{"formula": "Si", "sg": "Fd-3m", "case": "in hydrostatic tension", "xc": "RPBE", "remark": "not checked against measurements", "theoretical strength in hydrostatic tension at the first true-stress peak [GPa]": 13.3, "mean linear engineering strain at peak stress [%]": 14}
{"formula": "NiAl", "sg": "Pm-3m", "case": "in hydrostatic tension", "xc": "RPBE", "remark": "not checked against measurements; in r2SCAN an instability sets in before the peak", "theoretical strength in hydrostatic tension at the first true-stress peak [GPa]": 24.3, "mean linear engineering strain at peak stress [%]": 14}